DFT results

Crystal & Symmetry & System & Method & Remark & Result \\
\hline
amorphous oxide with a metal composition of In:Ga:Zn = 3:1:1 & - & In atom (bonded to 6 O at 2.13 to 2.27 Å), melt-quench model no. 5, without defects & HSE06 on r2SCAN geometries & such values missed their lab check, which had only other elements; a learned potential made the glass & ¹¹⁵In nuclear quadrupole coupling constant (C_Q) -128 MHz \\
α-quartz SiO$_2$ & - & defect pair of substitutional tin on the silicon site and substitutional tin on the silicon site, charge -1, spin 1/2, about C1 symmetry, nucleus: Sn with 4 O at 1.93 to 1.97 Å, part of the defect, 1.97 Å from the atom with the most spin & hybrid DFT (HSE06) & a lower, rearranged state exists & Voronoi spin population of the atom 0.142 electrons; l = 0 projected spin population in the atom's PAW sphere 0.048 electrons; p contribution to the site's PAW-sphere spin magnetisation 0.014 electrons; N$_d$↑ − N$_d$↓ in the atom's PAW sphere 0.020 electrons; atomic f spin population ρ$_f$ (PAW sphere) 0.018 electrons \\
rhombohedral TiBaO$_3$ & - & substitutional bismuth on the barium site & r2SCAN with HSE06 band edges + a polaron self-interaction correction & - & E$_{ZPL}$ (hole capture, initial charge 0) 3.48 eV; reorganisation energy λ for hole capture by a centre of charge 0 0.48 eV; mean phonon energy of the q → q + 1 hole-capture transition with q = 0 83 meV; lower-bound estimate of the Huang–Rhys parameter S for hole trapping in charge state 0 5.8; classical hole capture barrier from the configuration coordinate diagram (initial charge 0) 4.66 eV; full width at half maximum of the emission band at 300 K for hole capture at charge 0 0.49 eV \\
amorphous In-Ga-Zn oxide (In:Ga:Zn = 1:2:1) & - & O atom (bonded to 1 Ga and 2 Zn; 2.95 Å from the defect) at an O vacancy holding one H (charge -1; as H on metal; the missing O was bonded to 1 In, 1 Ga and 1 Zn; nearest metals In at 1.6 Å, Zn at 1.9 Å, Ga at 2.1 Å, Ga at 3.1 Å and Ga at 3.3 Å) & DFT (r2SCAN) & not checked against measurements; a learned potential made the glass; it may ionize in a larger cell; metals trap two of the electrons, and in HSE06 such forms are almost never as stable as charge +1; includes a lasting rearrangement of the glass; without the cell's charged background, about 0.2 eV higher per unit of positive charge; with the core hole its sign may differ & initial-state chemical shift of the O 1s binding energy from its mean in the defect-free film -0.21 eV; O 1s binding energy shift without final-state effects, relative to the same atom in the absence of the defect 0.15 eV \\
ferroelectric orthorhombic HfO$_2$ & - & defect pair of substitutional silicon on the hafnium site and substitutional silicon on the hafnium site, charge -1, spin 1/2, about C1 symmetry, nucleus: O with 3 Hf at 2.05 to 2.19 Å, 2.74 Å from the atom with the most spin & PBEsol on HSE06 geometries & this charge is never the stable one; the electron may be partly the host's own & isotropic part of the ¹⁷O hyperfine tensor -18.0 MHz; ¹⁷O anisotropic HFCC A$_{aniso}$ (A∥ = A$_{iso}$ + 2A_aniso) -2.99 MHz; nuclear quadrupole coupling constant of ¹⁷O 1.57 MHz; Voronoi spin population of the atom 0.033 electrons \\
h-BN & - & defect pair of substitutional carbon on the nitrogen site and substitutional silicon on the boron site, at the measured lattice, charge +1, spin 1/2, about Cs symmetry, nucleus: B with 3 N at 1.44 to 1.46 Å, 2.79 Å from the atom with the most spin & PBEsol on HSE06 geometries & - & ¹¹B isotropic HFCC -1.54 MHz; b(¹¹B) (A∥ = a + 2b) 0.58 MHz; nuclear quadrupole coupling constant of ¹¹B 3.49 MHz; Voronoi spin population of the atom 0.010 electrons \\
amorphous In-Zn-O with In:Zn = 5:1 & - & In atom (bonded to 5 O; 3.62 Å from the defect) at an O vacancy with one H 2.3 Å away (charge -1; as H on metal; the missing O was bonded to 1 In and 2 Zn; the metals nearest to the vacant site are Zn at 1.5 Å, Zn at 1.6 Å, In at 1.8 Å, In at 3.0 Å and In at 3.7 Å) & LAK on r2SCAN geometries & such values missed their lab check, which had only other elements; a learned potential made the glass; it may ionize in a larger cell; metals trap two of the electrons, and in HSE06 such forms are almost never as stable as charge +1 & ¹¹⁵In nuclear quadrupole coupling constant (C_Q) 112 MHz \\
rutile SnO2 & P42/mnm & Ta on Sn's site next to a vacancy of Sn, charge -2, spin 1/2, about C1 symmetry, nucleus: Sn with 6 O at 2.05 to 2.08 Å, 3.98 Å from the atom with the most spin & hybrid DFT (HSE06) & the isotropic part lacks core polarization & smallest-magnitude principal value of the ¹¹⁹Sn hyperfine tensor 20.9 MHz; principal ¹¹⁹Sn hyperfine coupling constant of intermediate magnitude 21.6 MHz; tin-119 hyperfine tensor eigenvalue with the largest absolute value 21.8 MHz \\